LaPd9Bi2 (P4/mmm) was studied in r²SCAN, where its DOS at E_F with SOC equals 0.46 per eV per atom.
Within r²SCAN, Ba2Ir3InSn4 (P-4m2) is found to have a DOS at E_F with SOC of 0.67 per eV per atom.
Within r²SCAN, La2PtAu (Pmc21) is found to have a DOS at E_F with SOC of 0.79 per eV per atom.
Within r²SCAN, Hf6Sn2Si (P-62m) is found to have a DOS at E_F with SOC of 0.34 per eV per atom.
NiIr2 (Cmcm) was studied in r²SCAN, where its DOS at E_F with SOC equals 1.17 per eV per atom and its atomization energy per atom with SOC equals 5.74 eV/atom.
K3PtP2 (C2/c) was studied in r2SCAN+rVV10, where its DOS at E_F with SOC equals 0.13 per eV per atom and its atomization energy per atom with SOC equals 3.10 eV/atom.
Within r²SCAN, Ca3PtAu3 (C2/m) is found to have a DOS at E_F with SOC of 0.34 per eV per atom.
UPt2 (Cmcm) was studied in r²SCAN, where its DOS at E_F with SOC equals 0.87 per eV per atom.
Within r²SCAN, Hf8Pd3Cu (P4/mmm) is found to have a DOS at E_F with SOC of 0.59 per eV per atom.
Within r²SCAN, MgAgAu4Al2 (R-3m) is found to have a DOS at E_F with SOC of 0.26 per eV per atom.
LaPt2GeSi (P4/nmm) was studied in r²SCAN, where its DOS at E_F with SOC equals 0.51 per eV per atom.
Mg2HfZr4 (Cmmm) was studied in r²SCAN, where its DOS at E_F with SOC equals 1.00 per eV per atom and its atomization energy per atom with SOC equals 4.47 eV/atom.
U3TiGe5 (P63/mcm) was studied in r²SCAN, where its DOS at E_F with SOC equals 1.03 per eV per atom.
Within r²SCAN, Y3Mg3Au2Al (P-62m) is found to have a DOS at E_F with SOC of 0.69 per eV per atom.
BaCa3Au2 (C2/m) was studied in r²SCAN, where its DOS at E_F with SOC equals 0.67 per eV per atom.
SrPt2GaGe (P4/nmm) was studied in r²SCAN, where its DOS at E_F with SOC equals 0.44 per eV per atom.
Within r2SCAN+rVV10, anti-Th3P4-type La4Bi3 is found to have a DOS at E_F with SOC of 0.67 per eV per atom.
NaPdTeO6 (P-31c) was studied in r²SCAN, where its DOS at E_F with SOC equals 0.51 per eV per atom.
Within r2SCAN+rVV10, In11Te16 (P-4m2) is found to have a DOS at E_F with SOC of 0.16 per eV per atom.
CaPt2InGe (P4/nmm) was studied in r²SCAN, where its DOS at E_F with SOC equals 0.50 per eV per atom.
Within r²SCAN, Zr5Si3Bi (P63/mcm) is found to have a DOS at E_F with SOC of 0.37 per eV per atom.
Within r2SCAN+rVV10, AgICl (C2/m) is found to have a DOS at E_F with SOC of 0.21 per eV per atom.
Y6Ir2AuTe3 (C2/m) was studied in r2SCAN+rVV10, where its DOS at E_F with SOC equals 0.43 per eV per atom.
Sr6IrAg (P-31c) was studied in r²SCAN, where its DOS at E_F with SOC equals 0.68 per eV per atom.